r2SCAN meta-GGA predicts that AlIn₄ScN₆ (No. 6) has an alloy formation enthalpy from the P2/m parent compounds Sc₅AlN₆ and In₅AlN₆ of 19.61 meV atom⁻¹.